HISS predicts that Cd3Be2STe4 [Cm] (+4.5% shear, axes [010] and [100]) has a mean electron mass of 0.18 electron masses.
LAK predicts that ordered In0.25Al0.75As0.5P0.5 [Pm] (remark: doubtful) has a mean electron mass of 0.36 electron masses.